| Crystal | Space group | Case | Theory | Remark | Result |
|---|---|---|---|---|---|
| monoclinic CeY3S6 | P21/m | (100) face, Ce termination above S, from the bulk band edges | r²SCAN | - | electron affinity 3.33 eV |
| Mg2B2O5 | P-1 | Mg vacancy, site 2i at 0.27 0.63 0.9 | r2SCAN with HSE06 band edges | further charges may be stable | ZPL energy for electron capture by the -1 charge state 4.52 eV; Franck–Condon shift for electron capture at charge -1 1.40 eV; avg. phonon energy (e⁻ capture at q = -1) 94 meV; lower bound on the Huang–Rhys factor S for electron capture in charge state -1 14.9; classical electron capture barrier for charge state -1 1.74 eV; luminescence peak if a centre of charge -1 captures an electron radiatively 3.12 eV |
| orthorhombic La4Bi2S9 | Pnma | S_{Bi}, Wyckoff 4c, x = 0.06, y = 0.25, z = 0.57 | HSE | - | trap level Et − Ev (+/-) 0.71 eV; trap depth Ec − Et (+/-) 0.99 eV |
| tetragonal ThRhSi3 | I4mm | (101) face, a half-occupied layer of Th termination above Si | r²SCAN | - | work function Φ 3.20 eV |
| ScInS3 | Cmc21 | Mg on Sc's site, in the growth that favours it most | r2SCAN+rVV10 with HSE06 band edges | - | energy of defect formation with the Fermi level at the gap centre 0.08 eV |
| beta-Zn2P2O7 | C2/m | self-localized hole | r²SCAN | - | self-trapping energy 0.65 eV; trap level above the valence band edge 2.44 eV; energy cost of the lattice distortion 1.79 eV |
| NaCl-type TbN | - | (210) face, TbN termination above TbN | r²SCAN | 4f levels left out | mean in-plane tensile surface stress 0.5 N/m |
| triclinic TlBi2Cl7 | P-1 | (010) face, Cl termination above Cl and Cl | r2SCAN+rVV10 | - | mean in-plane tensile surface stress 0.2 N/m |
| tetragonal CdBeS2 | I-42d | V_{Be} | r2SCAN with HSE06 band edges | - | unpaired-spin count for q = +2 0.00; unpaired-spin count for q = 0 0.00; unpaired-spin count for q = -1 1; unpaired-spin count for q = -2 0.00 |
| Sr4Bi2O9 | P21/c | La on Sr's site, site 4e at 0.16 0.0 0.67, in equilibrium with the phases into which the crystal would decompose | r2SCAN with HSE06 band edges | further charges may be stable | defect formation energy ΔHD,q (q = +1, EF = EV) -1.99 eV |
| monoclinic BaMo3O10 | P21/c | (001) face, O termination above O and Ba, from the bulk band edges | r²SCAN | - | ionization energy 7.05 eV |
| beta-Si3N4 | - | Si_{N}-P_{Si} associate | r²SCAN | some electrons of P_Si–Si_N(-3) may be the host's own; P_Si–Si_N can rearrange into a lower defect | Eb (positive = bound) for P_{Si}^{2-} + Si_{N}^{-} -> (P_{Si}–Si_{N})^{3-} 3.39 eV |